The reaction In(CH3)3(g) + H* → In(CH3)2* + CH4(g) (exchange with a surface group; the molecule's C atom bonds to the surface group's H atom, and the rest of the molecule stays on the surface) at a surface In atom on H-terminated InN(0001) (θ(H) = 3/4, in-plane cell area 1.30 nm²) was studied in r²SCAN+rVV10 (remark: a carrier lies partly on the slab's underside; its electronic state is in doubt; other bonds change too; the product isn't quite the equation's), where its zero-point correction to the reaction energy (from the separated reactants to the separated products) equals 0.15 eV.
The etch step (*Ge)2(*GeF)SiF + F(g) → (*Ge)(*GeF)SiF2 + *Ge• (F• breaking the Si-Ge back bond, from the Si side) on Si$_{0.5}$Ge$_{0.5}$(100)-(2×1) surface, each dimer atom capped by one F (1.22 nm² cell, Si site starting with one 1.59 Å bond to F and 2.38, 2.39 and 2.46 Å bonds to Ge) was studied in r²SCAN+rVV10 (remark: its electronic state is in doubt; one random arrangement of the alloy), where its zero-point correction to the reaction energy (from the separated reactants to the product) equals 0.05 eV.
The etch step (*Si)2(*SiH)Si• + XeF2(g) → (*Si)2(*SiH)SiF + XeF(g) (the dangling bond taking F from XeF2) on (2×1) Si(100) with one hydrogen atom chemisorbed on each atom of the surface dimers (1.18 nm² slab model) was studied in r²SCAN+rVV10 (remark: other bonds change too), where its zero-point correction to the reaction energy (from the separated reactants to the separated products) equals 0.00 eV.
The reaction O-V(NMe2)3* → O-V(NMe2)(NMeCH2)* + HNMe2 (hydrogen transfer between ligands; following O-H* + V(NMe2)4 → O-V(NMe2)3* + HNMe2; the grafted V is bonded to one O of the surface) on low-cristobalite SiO$_{2}$(101) with 4.9 single silanol groups per square nanometre (lateral cell area of 1.63 nm²) was studied in r²SCAN+rVV10 (remark: the initial surface has a lower form; the reference surface isn't in its lowest form), where its zero-point correction to the reaction energy (to the separated products) equals -0.03 eV.
Within r²SCAN+rVV10, the etch step (*Ge)GeF3 + Br(g) → *Ge• + GeBrF3(g) (Br• breaking the last Ge-Ge back bond; once the site has reacted with 2 F2) on (2×1) Ge(100) with F on every dimer atom, one each (A = 1.28 nm² per surface cell) (remark: other bonds change too; without the halogen atom's spin-orbit coupling) is found to have a zero-point correction to the reaction energy (from the separated reactants to the separated products) of 0.00 eV.
Within r²SCAN+rVV10, the reaction InMe3 → InMe2* + Me* (dissociative adsorption) on clean monoclinic WO$_{3}$(001) (lateral cell area of 1.08 nm²) is found to have a zero-point correction to the reaction energy (from the separated reactants to the product) of 0.04 eV.
The reaction Te-O + HF → Te-F + H-O of one molecule with one Te-O bond in TeO$_{2}$ glass (for cleavage of one 2.13 Å bond selected for a low transition-state energy, where the attacked Te has 4 O neighbors and the departing O has 2 Te neighbors, with an Te–O–Te angle of 112°) was studied in r²SCAN+rVV10 (remark: a learned potential made the glass; the molecule splits at another bond first), where its zero-point correction to the reaction energy (from the free gas and the empty glass) equals 0.10 eV.
Within r²SCAN+rVV10, the etch step *RuO + *O → RuO2(g) (the Ru is an adatom, and takes O from the terrace) on Ru(10-10) with 9.8 O per nm² on its terrace (0.92 nm² cell) (remark: a structure isn't fully relaxed; another form of the site takes a further ligand with no barrier; its electronic state is in doubt; r2SCAN+rVV10's magnetism here may be an artefact; the open-shell product is less sure) is found to have a zero-point correction to the reaction energy (to the separated products) of -0.05 eV.
Within r²SCAN+rVV10, the reaction OH* + H2S → SH* + H2O (surface group's replacement) on La$_{2}$O$_{3}$ (0001) (hexagonal, hydroxylated, 10.0 OH/nm²) (lateral cell area of 1.20 nm²) (remark: the product isn't quite the equation's) is found to have a zero-point correction to the reaction energy (from the separated reactants to the separated products) of 0.06 eV.
The reaction Ga-O + HCl → Ga-Cl + H-O of one molecule with one Ga-O bond in Ga$_{2}$O$_{3}$ glass (breaking one 1.84 Å bond, chosen for its low saddle-point energy, between an attacked Ga with 4 O ligands and a leaving O linking 3 Ga at 94° and 118° to the bond) was studied in r²SCAN+rVV10 (remark: a learned potential made the glass; other bonds change too; the molecule splits at another bond first; the attacked bond doesn't fully break), where its zero-point correction to the reaction energy (from the free gas and the empty glass) equals 0.15 eV.
The reaction ZnEt2 → ZnEt* + Et* (dissociative adsorption) on clean Ni(111) (lateral cell area of 0.83 nm²) was studied in r²SCAN+rVV10, where its zero-point correction to the reaction energy (from the separated reactants to the product) equals -0.06 eV.
The reaction N-H* + N-Ti(OiPr)3* → (N)2Ti(OiPr)2* + iPrOH (later ligand exchange; following N-H* + Ti(OiPr)4 → N-Ti(OiPr)3* + iPrOH; the grafted Ti is bonded to one NH of the surface) on β-Si$_{3}$N$_{4}$(0001) functionalized with 6.0 NH$_{2}$ and 6.0 NH per square nanometer (lateral cell size 1.50 nm²) was studied in r²SCAN+rVV10 (remark: may be largely strain), where its zero-point correction to the reaction energy (to the separated products) equals -0.03 eV.
The reaction Si-O + HCl → Si-Cl + H-O of one molecule with one Si-O bond in MgSiO$_{3}$ glass (at one 1.57 Å bond of the attacked SiO4 unit, selected for low transition-state energy, the leaving O bridging 1 Si and 1 Mg at an angle of 117°) was studied in r²SCAN+rVV10 (remark: a learned potential made the glass; other bonds change too; the molecule splits at another bond first; the attacked bond doesn't fully break), where its zero-point correction to the reaction energy (from the free gas and the empty glass) equals 0.18 eV.